First-principles data

Calculations on the reaction Ge-Se + HBr → Ge-Br + H-Se of one molecule with one Ge-Se bond in amorphous GeSe2 (at one 2.39 Å bond picked for a low transition state, with the attacked Ge bonded to 4 Se, and the leaving Se to 2 Ge at an angle of 103° to the bond, with the molecule beside it, before it reacts) with r2SCAN+rVV10 (remark: a learned potential made the glass) yield a separation between the Ge under attack and the departing Se of 2.41 Å, a distance between the attacked Ge and the Br of the molecule of 3.61 Å, a Br(molecule)–H(transferred) distance of 1.46 Å and a Se···H distance (leaving atom to transferred atom) of 2.28 Å.